First-principles data

PBEsol predicts that TaNbC$_{2}$ in #51 has an a-axis lattice constant of 5.312 Å, a b of 3.085 Å and a unit-cell parameter c of 5.347 Å.

WC predicts that Sn substituting for W (site 1 of 2) in VW2N3 in Amm2 (25% Sn) (remark: doubtful: the average over energy may be far from the value at the Fermi level itself, and can even change the other way) has an electronic density of states near the Fermi level (within about 0.4 eV) of 0.422 states/eV per atom.

PBEsol gives the (10$\bar{1}$0) surface of La$_{2}$Pd$_{4}$CdPb in #164 (8.1 Å film) an electronic density of states near the Fermi level (within about 0.2 eV) of 0.670 states/eV per atom.

SevenNet-l3i5 (machine-learned potential) predicts that NaLiSc4Au2O8 in P-1 has a formation energy from the elements of -2.5 eV per atom.

BLYP predicts that the (100) surface of HfPtGe$_{2}$ in #31 (7.6 Å film) has an electronic density of states near the Fermi level (within about 0.2 eV) of 0.560 states/eV per atom.

PBE gives the (001) surface of HfGe$_{2}$ in #63 (5.6 Å film) an electronic density of states near the Fermi level (within about 0.2 eV) of 0.467 states/eV per atom.

r²SCAN gives Al$_{4}$P$_{2}$AsSb in #160 a theoretical largest eigenvalue gap in the neighborhood of the Fermi level of 0.623 eV and a theoretical highest occupied to lowest unoccupied eigenvalue gap of 0.623 eV.

PBEsol predicts that a slab cut parallel to the (11$\bar{2}$0) plane of SrMg$_{2}$CO (about 8 Å thick (on the ordered crystal's own axes), with Pb for the outermost Sr) has a mean nearest-neighbour (NN) spacing of 2.114 Å, a height difference Δz between the highest and lowest atoms of 5.802 Å and a distance from a substituent to the closest unsubstituted atom of the slab of 2.201 Å.

vdW-DF2 gives the (11$\bar{2}$0) surface of CdZnSe$_{2}$ in #156 (8.3 Å film) a surface energy σ of 0.3 J/m2.

LDA gives GeSi3O8 in Cmmm a theoretical largest eigenvalue gap in the neighborhood of the Fermi level of 3.805 eV and a theoretical highest occupied to lowest unoccupied eigenvalue gap of 3.805 eV.

PBEsol predicts that the (010) surface of MgLa2TiO6 in P21/c (5.6 Å film) has a mean nearest-neighbour (NN) spacing of 1.990 Å, a separation of the film's two opposite outermost atomic planes of 4.756 Å and a separation of the closest pair of atoms of 1.822 Å.

r²SCAN predicts that the (001) surface of Zr2AlN3 in I4/mmm (20.0 Å film) (remark: doubtful: it includes the strain energy of another functional's geometry) has a surface energy σ of 1.7 J/m2.

PBE predicts that neutral interstitial hydrogen (H$_{i}$) in VO$_{2}$(R) (24-atom cell) has an electronic density of states near the Fermi level (within about 0.4 eV) of 0.460 states/eV per atom, a near-E$_{F}$ spin polarization of 77.71 %, a net μ$_{spin}$ per cell of 9.027 Bohr magnetons and a largest single-site spin moment (m$_{max}$) of 1.184 Bohr magnetons.

PBEsol gives the (010) surface of PtPdGeSi in P21/m (7.2 Å film) an electronic density of states near the Fermi level (within about 0.2 eV) of 0.429 states/eV per atom.

r²SCAN predicts that CuGaI$_{4}$ in #12 has a theoretical band gap of 0.0 eV.

PET-OMat-S (machine-learned potential) gives Mn9Cu3C2N in P-3m1 a K$_{0}$ of 76 GPa.

PBE gives a neutral Te-on-Zn antisite (site 1 of 3) in HgZn3Te4 in P3m1 (32-atom cell, from the pure elements) a formation enthalpy of 2.5 eV.

LDA gives the (11$\bar{2}$0) surface of ilmenite NaSbO$_{3}$ (8.0 Å film) (remark: doubtful: it includes the strain energy of another functional's geometry) a surface energy σ of 1.3 J/m2.

HSE06 gives a (001) film of CaBr2 (about 11 Å thick) an electron affinity χ of 1.9 eV.

r²SCAN predicts that Nb$_{4}$TaVC$_{2}$N$_{4}$ in #8 has a theoretical band gap of 0.0 eV.

PBEsol gives PdPtGe in Pm an electronic density of states near the Fermi level (within about 0.4 eV) of 0.220 states/eV per atom.

PBEsol predicts that the (101) surface of Th$_{2}$Al in #140 (4.5 Å film) has a surface energy σ of 1.4 J/m2.

TPSS predicts that Hf4AlGe in I422 has an electronic density of states near the Fermi level (within about 0.4 eV) of 0.668 states/eV per atom.

HSE06 gives the (111) surface of diamond-cubic Ge in #227 (6.7 Å film, hydrogen-capped) an ionization potential (IP) of 5.0 eV.

In the lab, NbC (Fm-3m) shows a mean surface energy of 2.35 J/m². r²SCAN predicts that the (001) surface of rock-salt NbC in #225 (4.5 Å film) has a surface energy σ of 1.6 J/m2.

RPBE gives the (010) surface of PtAu$_{3}$ in #12 (4.3 Å film) (remark: doubtful: it includes the strain energy of another functional's geometry) a surface energy σ of 1.2 J/m2.

SevenNet-l3i5 (machine-learned potential) predicts that titanium niobium vanadium germanide (Ti2NbVGe8) in C222 has a formation energy from the elements of -0.3 eV per atom.

LDA predicts that a tin substitutional on molybdenum (Sn$_{Mo}$) in WMoN$_{2}$ in #194 (25% Sn) has an electronic density of states near the Fermi level (within about 0.4 eV) of 0.407 states/eV per atom.

PBE+D3(BJ) predicts that MoCrO$_{5}$S in #6 has a formation energy from the elements of -1.5 eV per atom.

PBEsol gives a slab cut parallel to the (001) plane of TiAu$_{2}$ (about 13 Å thick, with Hg for the outermost Au) (remark: doubtful) a near-E$_{F}$ spin polarization of 1.02 %.

PBE predicts that the (100) surface of Sc3Pb in I4/mmm (4.3 Å film) (remark: doubtful: it includes the strain energy of another functional's geometry) has a surface energy σ of 1.1 J/m2.

r²SCAN predicts that the (11-20) surface of InGaAlP3 in P3m1 (8.0 Å film) has an electron affinity χ of 4.0 eV.